First-principles data

ωB97X-D3(BJ) run on gaseous IrH(CO)4⁺, doublet, cation of: tetracarbonylhydridoiridium finished: stockholder (Hirshfeld) charge on Ir = 0.20 e, stockholder (Hirshfeld) charge on H = 0.01 e, lowest net charge of one carbonyl ligand from Hirshfeld population analysis = 0.19 e, Hirshfeld charge of the most positive CO ligand = 0.20 e, Hirshfeld atomic spin population of iridium = 0.68, Hirshfeld atomic spin population of hydrogen = 0.01
PBEsol run on polar orthorhombic (Pca21) ZrO2 with Ca on 3.12% of the cation sites and Ta on 6.25% of the cation sites, stress-free, one quasi-random Zr29Ta2CaO64 cell, single domain, axis 1 the long one and 3 along the polarization as counted from fluorite (remark: not checked against measurements) finished: piezoelectric tensor component d33 = -2.4 pm/V, piezoelectric tensor component d31 = -2.7 pm/V, piezoelectric tensor component d32 = -2.9 pm/V, piezoelectric tensor component d15 = -2.9 pm/V, piezoelectric tensor component d24 = 10.0 pm/V, substrate-clamped piezoelectric response d33,f along c = -4.22 pm/V
optB88-vdW//rev-vdW-DF2 run on splitting of surface-bound CHCHCHCHC into surface-bound CCHCHCHC and one hydrogen adatom on the nickel/silicon-terminated (010) face of NiSi (b the shortest axis, c the longest) (remark: not checked against measurements; the surface itself rearranges) finished: ΔrE for separately adsorbed species = 0.83 eV
r2SCAN+rVV10//rev-vdW-DF2 run on surface reaction Al(CH3)3F* + IrF5* ⟶ Al(CH3)2F* + Ir(CH3)F5* on the Al/Ir-terminated IrAl(110) slab (remark: this method puts whole depositions too far uphill) finished: ΔrE for separately adsorbed species = 0.68 eV